Simulation summary

We ran rev-vdW-DF2 on CHCHCHCHCCC/Mo(110) and found that its shortest bond from adsorbate C to surface Mo is 2.04 Å, its shortest bond from adsorbate H to surface Mo is 2.04 Å, its longest C-C bond length within the adsorbate is 1.44 Å and its C-H bond length within the adsorbate is 1.15 Å.